Computed values

When intermetallic HfAuGa (P-6m2, no. 187) ((0001)-plane biaxial strain: +3%) is calculated with PET-OMat-S (machine-learned potential) (remark: doubtful), the energy relative to the unstrained structure is 12.42 meV atom⁻¹ and the average in-plane stress (tensile positive) is 4.157 GPa.
When PbYPS (P4/mmm, no. 123) is calculated with PBE, the lowest zone-center optical phonon frequency (negative if imaginary) is 60.65 cm⁻¹.
We ran WC on AgBiS2 (R-3m) (+3.6% uniaxial strain along [11-20]) (remark: doubtful: the gap is so narrow that the bands may be crossed or inverted) and found that its theoretical smallest valence-to-conduction band gap at the same k-point is 0.964 eV.
We ran PBEsol on ordered Ga0.75Al0.25N (P-43m, no. 215) (ε_[111] = +1%, uniaxial) and found that its lattice parameter a is 4.476 Å, its mass per unit volume is 5.410 g/cm³, its mean NN distance is 1.918 Å, its minimum first-shell coordination distance d_min of Ga is 1.949 Å, its largest Ga–ligand distance in the first coordination shell is 1.958 Å and its avg. transverse strain ε_T is -0.169 %.
We ran r²SCAN on face-centered cubic nickel and found that its net magnetization is 0.72 μB/atom. Experiment gives it a saturation moment per atom of 0.61 μB (fcc, 298 K).
When GeSi5N8 (Pm) (+2.4% biaxial strain in the (010) plane, other dimensions held) is calculated with LDA (remark: doubtful), the conduction-band effective mass is 0.76 m0.
When ordered Ba0.5Sr0.5TaO3 (P4/mmm, no. 123) is calculated with SevenNet-l3i5 (machine-learned potential), the formation enthalpy is -2.87 eV per atom.
We ran PBE+D3(BJ) on cadmium telluride (CdTe5) (Pmna, no. 53) (+1% axial strain along [010] at fixed cross-section) and found that its theoretical electronic band gap is 0.00 eV.
When Ge2Sc2S2Te3 (Cm, no. 8) (P = 6 GPa) is calculated with r²SCAN, the conduction-band effective mass is 0.48 m0.
We ran PBEsol on GaB3SbAs3 (Ima2, no. 46) and found that its atomic volume is 17.0 Å³/atom.
When Pt3ZrSSe7 (P3m1, no. 156) is calculated with PBE+D3(BJ), the density of states within about 0.4 eV of the Fermi energy is 0.206 states/eV per atom.
When ordered PbSe0.5Te0.5 (P4/mmm, no. 123) (+1.5% axial strain along [110] at fixed cross-section) is calculated with PBE, the lowest zone-center optical phonon frequency (negative if imaginary) is -55.17 cm⁻¹.